DFT results

Mg2SrN2 (space group P-3m1, trigonal), carriers: electrons / HSE06 without spin-orbit coupling, at 300 K / density-of-states mass of the electrons in HSE06 without spin-orbit coupling: 0.24 mₑ